Computed values

Ba3Au3Ga (space group C2/m) / DFT-r2SCAN / electronic density of states at the Fermi level N(EF): 0.62 per eV per atom
Sr2IrPtN (space group P4/mmm) / DFT-r2SCAN / electronic density of states at the Fermi level N(EF): 0.19 per eV per atom
ScTiS3 (space group C2/m) / DFT-r2SCAN / electronic density of states at the Fermi level N(EF): 0.27 per eV per atom
Ca2Pd4AuSn3 (space group P-4m2) / DFT-r2SCAN / electronic density of states at the Fermi level N(EF): 0.48 per eV per atom